Simulation summary

compound  symmetry  case  theory  remark  result  lab value
Mg3S2Se  R3m, #160  -  PBEsol  -  reciprocal of the direction-averaged inverse hole effective mass 0.661 m_e; shear modulus (VRH average) 16.64 GPa; isotropic Young's modulus in the Voigt–Reuss–Hill (VRH) scheme 45.27 GPa; elastic tensor component C11 78.58 GPa; elastic tensor component C12 45.77 GPa  -
PbS  P63mc  -1% biaxial strain in the (0001) plane  r2SCAN+rVV10  -  reciprocal of the direction-averaged inverse hole effective mass 0.383 m_e; ΔE vs. the undeformed cell 1.004 meV per atom; average in-plane stress (tensile positive) -0.524 GPa  unstrained PbS (Fm-3m): hole mass = 0.1 m_e (approximate)
cubic potassium zinc fluoride  -  -  PBEsol  doubtful  reciprocal of the direction-averaged inverse hole effective mass 1.099 m_e  -
LiGaMn2O6  R3  spins ferromagnetic  PBEsol  -  reciprocal of the direction-averaged inverse hole effective mass 2.407 m_e; maximum spin magnetic moment on a single atom 2.746 μ_B  -
mercury selenide (HgSe)  Pnma, #62  -  r2SCAN+rVV10  -  reciprocal of the direction-averaged inverse hole effective mass 0.618 m_e  HgSe (zinc blende, F-43m): hole mass = 0.78 m_e
Mg2CdSn3O6  Cm  +4.5% shear strain between [100] and [010]  r2SCAN+D3(BJ)  doubtful  reciprocal of the direction-averaged inverse hole effective mass 0.869 m_e  -
YSbSe3  Cc  -  LDA  doubtful: the gap is so narrow that the bands may be inverted  reciprocal of the direction-averaged inverse hole effective mass 0.519 m_e  -
C10H8ClNO2S  P-1, #2  -  r2SCAN+D3(BJ)  doubtful  reciprocal of the direction-averaged inverse hole effective mass 5.370 m_e  -
GaAlLi2K4P4  I222, #23  at a pressure of 4 GPa  PBEsol  -  reciprocal of the direction-averaged inverse hole effective mass 0.889 m_e  -
Zn4SeTe2S  Cm, #8  uniaxially strained by -0.8% along [001]  SG4  -  reciprocal of the direction-averaged inverse hole effective mass 0.268 m_e; ΔE vs. the undeformed cell 0.346 meV per atom; uniaxial stress (tension positive) -0.550 GPa  -
C6H6Te6  P21/c, #14  -  HSE06+D3(BJ)  doubtful  reciprocal of the direction-averaged inverse hole effective mass 1.145 m_e  -
ordered Ge0.25Sn0.75O2  P2/m, #10  -  GLLB-SC  -  reciprocal of the direction-averaged inverse hole effective mass 1.790 m_e  -
Pb2SnZnS4  Pm  at 4 GPa  PBEsol  -  reciprocal of the direction-averaged inverse hole effective mass 0.414 m_e  -
potassium peroxide (KO)  P63/mmc, #194  -  LDA  doubtful  reciprocal of the direction-averaged inverse hole effective mass 2.518 m_e  -
RuMg2H6  Fm-3m, #225  at a pressure of 3 GPa  WC  doubtful  reciprocal of the direction-averaged inverse hole effective mass 8.370 m_e  -
TiSi2O6  C222, #21  at a pressure of 5 GPa  SCAN  -  reciprocal of the direction-averaged inverse hole effective mass 1.988 m_e  -
AuBGeS4  I-4, #82  lattice parameters set to AgBGeS4 values  vdW-DF-cx  -  reciprocal of the direction-averaged inverse hole effective mass 1.533 m_e  -
C11H20N2Se3  P1, #1  -  optPBE-vdW  doubtful  reciprocal of the direction-averaged inverse hole effective mass 5.300 m_e  -
C10H14O4Pt  P-1, #2  -0.8% isotropic strain within the (001) plane  r2SCAN+D3(BJ)  doubtful  reciprocal of the direction-averaged inverse hole effective mass 2.239 m_e  -
carbon dioxide (CO2)  Cmce, #64  at a pressure of 0.5 GPa  LDA  -  reciprocal of the direction-averaged inverse hole effective mass 2.101 m_e  -
r-BN  R3m  +3% shear strain between [1-100] and [11-20]  r2SCAN+rVV10  doubtful  reciprocal of the direction-averaged inverse hole effective mass 0.927 m_e  -
Gd4Rb3CsO8  R-3m, #166  -  HSE06  -  reciprocal of the direction-averaged inverse hole effective mass 1.013 m_e; shear modulus (VRH average) 45.10 GPa; isotropic Young's modulus in the Voigt–Reuss–Hill (VRH) scheme 114.1 GPa; elastic tensor component C11 181.6 GPa; elastic tensor component C12 53.79 GPa; elastic tensor component C13 32.30 GPa  -
CdTiO3  Pnma  -  optB88-vdW  -  reciprocal of the direction-averaged inverse hole effective mass 5.186 m_e  -
MoWS3Se  -  nanosheet, +2% in-plane uniaxial strain perpendicular to the shortest lattice vector  revTPSS  doubtful  reciprocal of the direction-averaged inverse hole effective mass 2.792 m_e  -
CsAsCl6  R-3m, #166  -  r2SCAN  doubtful  reciprocal of the direction-averaged inverse hole effective mass 1.782 m_e  -
C4H4O2  P21, #4  -  rVV10  doubtful  reciprocal of the direction-averaged inverse hole effective mass 3.205 m_e  -
C6Cl4S6Ru2  C2/m, #12  at a pressure of 2 GPa  rVV10  -  reciprocal of the direction-averaged inverse hole effective mass 1.101 m_e  -
Rh3Li2NaS6  R-3, #148  -  TPSS  -  reciprocal of the direction-averaged inverse hole effective mass 1.365 m_e  -
ordered GeS0.2Te0.8  Imm2, #44  -  LDA  -  reciprocal of the direction-averaged inverse hole effective mass 0.194 m_e  -
BiMgKI6  P312, #149  +1.5% isotropic strain within the (0001) plane  r2SCAN  doubtful  reciprocal of the direction-averaged inverse hole effective mass 2.213 m_e  -
TaCs3O4  Imm2, #44  -  LDA+U  doubtful  reciprocal of the direction-averaged inverse hole effective mass 4.648 m_e  -
CdAgCuSiSe2Te2  P1, #1  -  r2SCAN  -  reciprocal of the direction-averaged inverse hole effective mass 0.256 m_e  -